Calculated properties

At the DFT (LDA) level, HfTe in No. 187 shows a mean atomic volume of 22.2 Å3/atom.